Task: estimate the SOGGA11 result for Co_Sn in α-SSn (1 in 16) (remark: doubtful: it includes the strain energy of another functional's geometry).
Answer: substitution energy E_sub 1.53 eV

Task: estimate the r2SCAN meta-GGA result for MoPRh in No. 62.
Answer: volume 13.6 Å³/atom

Task: estimate the SevenNet-l3i5 (machine-learned potential) result for Hf2O8TaTi in No. 21.
Answer: E_f -3.20 eV/atom

Task: estimate the HSE06 hybrid DFT result for Ta_Pt (11-fold site) in Pt2Si in No. 157 (1 in 18).
Answer: DOS within ~0.4 eV of EF 0.216 states/eV per atom

Q: What does DFT (PBEsol) give for a (010) slab of CoNiTe4 in No. 12 (5.7 Å film)?
A: The surface energy γ is 0.82 J m-2.

Q: What does r²SCAN+rVV10 give for Co_Pt in Mg5PtRh2 in No. 55 (1 in 4)?
A: The DOS within ~0.4 eV of EF is 0.380 states/eV per atom.

Q: What does r2SCAN meta-GGA give for V_Fe^× (site 1 of 5) in Fe12O19Sr in No. 194 (64-atom cell)?
A: The average displacement of first-nearest-neighbor atoms away from the defect site is 0.098 Å and the largest displacement of a host atom is 0.213 Å.

Task: estimate the DSH result for Ca substituting for Rb in RbTe in Pbam (1 in 16).
Answer: calculated energy gap between occupied and unoccupied states 1.872 eV, M_tot per cell 1 Bohr magnetons and maximum local spin moment 0.180 Bohr magnetons